Computed values

According to HSE06, ScVNO (space group P4/mmm) has a V/N of 10.5 Å³/atom.

According to r²SCAN, 33R-SiC (space group R3m, No. 160) (external pressure of 12 GPa) has a calculated bandgap energy of 2.37 eV. As measured, SiC (33R, R3m) at ambient pressure has a band gap of 3.0 eV.